With DFT (r2SCAN), we obtain for rutile vanadium dioxide [P4$_2$/mnm, no. 136] (uniaxial strain ∥ [110]: -3%) a density of states within about 0.2 eV of the Fermi level of 0.471 states/eV per atom, a spin polarisation near the Fermi level of 100 %, a largest spin moment on one atom of 1.143 μB, an energy relative to the unstrained cell of 14.50 meV/atom and a uniaxial stress, positive in tension of -15.74 GPa.

Calculations on the Li-Cu compound Li$_7$Cu [Cmmm, no. 65] (+3% shear, axes [010] and [100]) with DFT (PBEsol) yield a density of states within about 0.2 eV of the Fermi level of 0.386 states/eV per atom, an energy relative to the unstrained cell of 0.580 meV/atom and a shear stress of 0.382 GPa.